Experimentally, SrFe2As2 (I4/mmm) has an ordered moment of 0.94 μB (for Fe). When SrFe2As2 (strontium iron arsenide) (I4/mmm) is calculated with rev-vdW-DF2, the spin magnetic moment of Fe is 1.62 μB.
We ran r2SCAN+D4 on spinel CuS4V2 and found that its cell volume per atom is 16.9 Å³/atom.